{"formula": "tungsten mononitride (10-10) surface", "sg": "P63mc", "case": "5.0-Å-thick slab", "xc": "PET-OMAD-S (machine-learned potential)", "surface energy [J/m2]": 1.26}
{"formula": "TaW (010) surface", "sg": "Cmmm", "case": "11.5-Å-thick slab", "xc": "DFT-PBE", "surface energy [J/m2]": 2.72}
{"formula": "HfTa3", "sg": "Cmmm", "case": "(010) surface, 7.1 Å film", "xc": "PET-MAD-S 1.6 (machine-learned potential)", "surface energy [J/m2]": 2.25}
{"formula": "Al3PAs2 (11-20) surface", "sg": "P3m1", "case": "7.9-Å-thick slab", "xc": "vdW-DF-cx", "remark": "doubtful: it includes the strain energy of another functional's geometry", "surface energy [J/m2]": 0.99}
{"formula": "Cu2SnS3", "sg": "Cc", "case": "(010) surface, 16.9 Å film", "xc": "DFT-r2SCAN", "remark": "doubtful: it includes the strain energy of another functional's geometry", "surface energy [J/m2]": 0.51}
{"formula": "Ta2WSi6 (001) surface", "sg": "C222", "case": "13.1-Å-thick slab", "xc": "AM05", "remark": "doubtful: it includes the strain energy of another functional's geometry", "surface energy [J/m2]": 2.59}
{"formula": "lithium thiophosphate (100) surface", "sg": "I-42m", "case": "8.4-Å-thick slab", "xc": "PET-OMat-S (machine-learned potential)", "surface energy [J/m2]": 0.47}
{"formula": "Sr2PbO4-type cadmium stannate (010) surface", "case": "10.0-Å-thick slab", "xc": "PBE+D3", "remark": "doubtful: it includes the strain energy of another functional's geometry", "surface energy [J/m2]": 1.23}